Simulation summary

Calculations on Fe2CoNiB2 [Pma2] (+0.5% biaxial strain in the (001) plane) with DFT-PBEsol yield a DOS near EF (about ±0.4 eV) of 0.904 states/eV per atom, a spin polarisation near the Fermi level of -29.31 %, a largest on-site spin moment of 1.753 μB, a strain-induced change in total energy of 0.470 meV/atom and an avg. in-plane stress (+ = tension) of 1.912 GPa.
Calculations on α-LiAlO2 (3 GPa) with PBE+D3 yield an average electron effective mass of 0.52 m₀.